optB88-vdW//r2SCAN+rVV10 run on bare (0001) face of ruthenium, reaction SiH3(NiPr2) → SiH2(NiPr2)* + H* (SiH3(NiPr2) = (diisopropylamino)silane) at a full inhibitor layer of (dimethylamino)trimethylsilane (bound by SiMe3(NMe2) → SiC5H14N* + ½ H2; 1.9 per nm²), less one molecule per cell,, slab cell with a surface area of 1.57 nm² (remark: not checked against measurements) finished: energy change of reaction from isolated reactants to adsorbed products = -3.47 eV